Calculated properties

According to DFT-r2SCAN, a C–Te defect pair (C_i–Te_Si) in diamond cubic Si (N↑ − N↓ equivalent to 0 μB at q = +2 and 1 μB at q = +1) (remark: other motions may carry the capture; the carrier changes its orbital on the way; such barriers missed their lab check, and real ones can be far lower) has a ΔE_b for e⁻ capture (Marcus), initial charge state +2 of 0.05 eV.
According to DFT-r2SCAN, a Ga atom (neighbours O at 1.84, 1.92 and 1.93 Å; nearest metal Ga at 2.85 Å; 3.09 Å from the defect) with the most spin in its sphere at an O vacancy holding one H (charge 0; as H on metal; the missing O was bonded to 1 In and 2 Ga; nearest metals Ga at 1.8 Å, Ga at 2.3 Å, Ga at 3.1 Å, In at 3.4 Å and Ga at 3.5 Å) in amorphous oxide with a metal composition of In:Ga:Zn = 1:2:1 (remark: a learned potential made the glass; this form is never the stable one in HSE06) has a l = 0 component of the spin population in the atom's PAW augmentation sphere of 0.205 electrons, a p-electron spin moment of the atom within its PAW sphere of 0.134 electrons and a l = 2 spin population in the atom's PAW augmentation sphere of 0.001 electrons.
According to LAK on r²SCAN geometries, an O atom (bonded to 2 Ga and 1 Zn; 3.11 Å from the defect) at an O vacancy (charge +2; the missing O was bonded to 3 Ga; nearest metals Ga at 2.7 Å, Ga at 2.7 Å, Ga at 3.3 Å, Zn at 3.3 Å and Ga at 3.3 Å) in amorphous oxide of Ga and Zn in the atomic ratio 2:1 (remark: such values missed their lab check; a learned potential made the glass) has a nuclear quadrupole coupling constant C_Q of ¹⁷O of 5.26 MHz.
At the PBEsol on HSE06 geometries level, a vacancy–B defect pair (v_N–B_Al) in wurtzite AlN (P63mc, No. 186) (charge 0, spin 1/2, about Cs symmetry, nucleus: Al with 4 N at 1.88 to 1.94 Å, 3.01 Å from the atom with the most spin) shows an aluminum-27 nuclear quadrupole coupling eQV_zz/h of 3.04 MHz and an integrated spin magnetization in the atom's Voronoi volume of 0.011 electrons.
At the rev-vdW-DF2 level, an ordered monolayer of the phosphonic acid C4H11O3P (R-PO(OH)2 → RPO3* + H2, R = butyl) on bare Al(111) substrate (remark: not checked against measurements; a thicker slab binds a little more weakly; a small difference, which magnifies errors; at one density or more, the molecules pull a cation off the surface, and may etch it) shows a reaction energy per additional molecule as coverage goes from 4.15 to 4.84 nm⁻² (negative if favourable) of -8.2 eV.
At the HSE06 on r²SCAN geometries level, an O atom (bonded to 3 Ga at 1.85 to 1.94 Å) in amorphous oxide of In and Ga in the atomic ratio 1:2 (undefected host, quenched structure no. 6) (remark: such values missed their lab check; a learned potential made the glass) shows a nuclear quadrupole coupling constant C_Q of ¹⁷O of 4.48 MHz.
According to ωB97M-V/C-PCM//B3LYP-D4, the aqueous cleavage of the Si-O bond of SiF3-OSi(OH)3 (a cluster model of SiO2) by water (helped by acetic acid) (3 further explicit waters, etchant at 1 mol/L, associative path) (remark: this method missed its lab check) has a ΔG of the reactant complex vs. separated reactants (25 °C) of 17.6 kJ mol⁻¹, a Gibbs free energy change at 25 °C from the separated reactants to transition state 1 (Si-O bond-forming step) of 22.9 kJ mol⁻¹, a Gibbs energy change from the separated reactants to the first intermediate (adduct) at 25 °C of 11.9 kJ mol⁻¹, a Gibbs energy at 25 °C of the second transition state, where the silicon–oxygen bond forms, referenced to infinitely separated reactants of 34.2 kJ mol⁻¹, a G(INT2, adduct) − G(separated reactants) at 25 °C of 20.2 kJ mol⁻¹ and a Gibbs energy of the third reaction intermediate (adduct) minus the summed Gibbs energies of the individual reactants at 25 °C of 32.4 kJ mol⁻¹.
According to r²SCAN with half a core hole, an O atom (neighbours Ga at 1.85 Å (which has 4 O), Ga at 1.90 Å (4 O), Zn at 1.92 Å (4 O); 2.28 Å from the defect) at an O vacancy (charge 0; the missing O was bonded to 1 In, 1 Ga and 2 Zn; nearest metals In at 1.5 Å, Zn at 1.8 Å, Ga at 2.0 Å, Zn at 2.5 Å and Ga at 3.6 Å) in amorphous oxide with a metal composition of In:Ga:Zn = 1:3:2 (convolved with a 1 eV broadening function, energies calibrated on the observed peak of ZnO) (remark: such values missed their lab check; a learned potential made the glass) has an O K-edge absorption threshold (taken at a cross-section of 0.25 Mb) of 532.16 eV, a centre of gravity of the oxygen K-edge X-ray absorption spectrum over 528–548 eV of 538.95 eV, a location of the 1st of 2 maxima in the O K-edge absorption cross-section of 536.7 eV and an energy position of oxygen K-edge XANES peak 2 of 2 of 541.5 eV.